First-principles data

formula & space group & method & remark & hole eff. mass (directional harmonic avg.) [m₀] \\
\hline
LiInPI & R3m, no. 160 & LDA & doubtful & 0.373 \\